1. 3C-SiC (F-43m), vacancy of Si next to interstitial H, 3C polytype, charge 0, spin 3/2, about C3v symmetry, nucleus: C with 1 H at 1.10 Å and 3 Si at 1.87 Å, 3.34 Å from the atom with the most spin: PBEsol on HSE06 geometries (remark: a state with opposed spins is lower; not HSE06's ground state) isotropic ¹³C hyperfine coupling a 3.77 MHz, axial ¹³C hyperfine coupling b (A∥ = a + 2b) 1.86 MHz, net spin on the atom (in its Voronoi cell) 0.047 electrons